Computed values

Compound, Symmetry, Method, Total (electronic + ionic) dielectric constant
Cr3P4O14, No. 2, r2SCAN+U and HSE06, 7